Simulation summary

With DFT (LDA), we obtain for a (0001)-oriented Ir<sub>3</sub>Ta surface (R-3m) (t<sub>film</sub> = 4.5 Å) a density of states within about 0.2 eV of the Fermi level of 1.151 states/eV per atom.